Computed values

ωB97X-D3(BJ) gives the post-reactive complex for TiH3F + SiH4 → TiH4 + SiH3F (ligand exchange, gas phase) (singlet) a Ti–F separation for the bond that undergoes scission in the reaction of 3.67 Å, a Mayer bond order for the titanium–fluorine bond that undergoes cleavage in the reaction of 0.02, a Si–H separation for the bond that undergoes scission in the reaction of 3.36 Å, a Mayer bond order for the silicon–hydrogen bond that undergoes cleavage in the reaction of 0.00, a distance between the Ti and H atoms that become bonded in the reaction of 1.70 Å and a titanium-hydrogen bond order from Mayer analysis for the bond that the reaction forms of 0.96.

transition-state theory on HSE06-D3(BJ)//r2SCAN+rVV10 with a ωB97M-V cluster correction gives the reaction N-H* + SiH3(NsBu2) → N-SiH3* + HNsBu2 (first ligand exchange; NsBu2 = di-sec-butylamido) on β-Si3N4(0001) (NH2: 6.0/nm², NH: 6.0/nm²) (1.50 nm² cell) (remark: r2SCAN+rVV10 missed its lab check on barriers) a log10(k/s⁻¹) from the adsorbed state at 100 °C of -7.0, a log10(k/s⁻¹) from the adsorbed state at 200 °C of -2.9, a log10(k/s⁻¹) from the adsorbed state at 300 °C of -0.2 and a log10(k/s⁻¹) from the adsorbed state at 400 °C of 1.6.

transition-state theory on r2SCAN+rVV10 gives the etch step (*O)2SiF2 + CF3(g) → (*O)SiF2• + *OCF3 (CF3• breaking the Si-O back bond, from the O side; once the site has reacted with 1 HF) on amorphous SiO2 with 4.1 F per nm² (at a site where one Si atom starts bonded to F at 1.56, F at 1.57, O at 1.60, O at 1.60 Å, 1.45 nm² cell) (remark: this method missed its lab check on barriers; a structure isn't fully relaxed; one patch of a glass that a learned potential made; one site of one small amorphous model; semilocal DFT tends to lower or remove radicals' barriers; the surface is metastable, as it has a lower form) a log10 of the reaction rate per free site (s⁻¹) from the gas at 1 Torr and 25 °C of -52.8, a log10 of the reaction rate per free site (s⁻¹) from the gas at 1 Torr and 250 °C of -29.5 and a log10 of the reaction rate per free site (s⁻¹) from the gas at 1 Torr and 600 °C of -16.8.

optB86b-vdW predicts that bilayer MgI2 at 0° twist with the stacking sequence AbC AbC (sites lettered from the bottom, anions in capitals) (remark: not checked against measurements) has an interlayer shear mode of rigid layers of 13.1 1/cm and a rigid-layer LBM frequency of 25.9 1/cm.

r2SCAN+rVV10 gives the etch step (*Ge)GeBr3 + F(g) → *Ge• + GeBr3F(g) (F• breaking the last Ge-Ge back bond; once the site has reacted with 2 Br2) on Ge(100)-(2×1):Br with one Br on each dimer atom (1.28 nm² cell) (remark: this method missed its lab check on barriers; includes the strain of a crowded layer; semilocal DFT tends to lower or remove radicals' barriers) an activation barrier relative to the adsorbed state of 0.06 eV and an energy of the TS referenced to the separated reactants of -0.90 eV.

HSE06-D3(BJ)//r2SCAN+rVV10 with a ωB97M-V cluster correction predicts that the etch step (*Si)Si(OH)3 + H2O(g) + H2O(g) → *SiH + H2O(g) + Si(OH)4(g) (H2O breaking the last Si-Si back bond, with a second H2O as the proton's relay; once the site has reacted with 2 H2O) on slab of Si(110) whose top-layer atoms are each capped with one H (1.25 nm² cell) (remark: r2SCAN+rVV10 missed its lab check on barriers; a lower path may exist; in some methods the barrier is that of a needless saddle; may include the relief of strain in an etched pit; the relay never takes the proton) has an activation barrier in the backward direction from an intermediate of 3.67 eV.

ωB97M-V//r2SCAN+rVV10 predicts that BF3 adsorbed on bare monoclinic HfO2(001) (coverage 0.95 per nm², intact) (remark: not checked against measurements; partly dissociated, with a bond stretched by over 18%; the surface is metastable, as it has a lower form; at best metastable, as a reacted form is lower in r2SCAN+rVV10; a bond of the surface opens) has an E_ads (negative for stable adsorption) of -3.09 eV.

optB86b-vdW on r2SCAN geometries gives vacancy-assisted La migration in dipalladium silicide [P-62m, no. 189] (on Pd's site, paired with a vacancy of Pd) (remark: the same calculation in r2SCAN missed its lab check; the whole cell distorts, so it may depend on the cell's size) a Q at fixed vacancy concentration of 0.79 eV.

LAK on r2SCAN geometries gives an O atom (bonded to 2 In and 1 Ga; 3.12 Å from the defect) at an O vacancy with one H 4.4 Å away (charge -1; as H on metal; the missing O was bonded to 3 In; the metals nearest to the vacant site are In at 1.5 Å, In at 2.2 Å, Ga at 2.5 Å, In at 2.7 Å and In at 3.5 Å) in amorphous multicomponent oxide with In, Ga and Zn cations in a mole ratio of 3:1:2 (remark: such values missed their lab check; a learned potential made the glass; it may ionize in a larger cell; metals trap two of the electrons, and in HSE06 such forms are almost never as stable as charge +1; includes a lasting rearrangement of the glass) a C_Q(¹⁷O) of 5.46 MHz.

r2SCAN+rVV10 gives the band of the bend of OH bonded to two Al (the 3rd highest in wavenumber of 7 such; one mode per cell) at the reacting site before the step O-H* + (O)2MoF4* → (O)3MoF3* + HF (earlier: MoF6 binds at O-H and loses F as HF, then the grafted group loses F as HF to another O-H) on hydroxylated α-Al2O3(0001) surface with 15.3 bridging OH groups per nm² (1.4 nm² cell) (remark: not checked against measurements) an out-of-plane IR intensity per cell of 18 km/mol.

r²SCAN predicts that an O atom (bonded to 3 In and 1 Zn; 2.98 Å from the defect) at interstitial H (charge +1; as a hydroxyl; nearest metals In at 2.6 Å, Ga at 2.7 Å, In at 2.7 Å, In at 3.3 Å and In at 3.4 Å) in amorphous multicomponent oxide with In, Ga and Zn cations in a mole ratio of 10:1:1 (remark: such values missed their lab check; a learned potential made the glass; includes a lasting rearrangement of the glass) has a C_Q(¹⁷O) of -4.25 MHz and an EFG asymmetry parameter η of 0.15.

r²SCAN gives an O atom (bonded to 4 Zn; 3.23 Å from the defect) at an O vacancy (charge 0; the missing O was bonded to 4 Zn; nearest metals Zn at 1.5 Å, Zn at 1.7 Å, Zn at 2.4 Å, Zn at 2.9 Å and Zn at 3.0 Å) in amorphous GaZnO_x (Ga/Zn = 1/5) (remark: such values missed their lab check; a learned potential made the glass; includes a lasting rearrangement of the glass) a C_Q(¹⁷O) of -1.89 MHz and an EFG asymmetry parameter η of 0.55.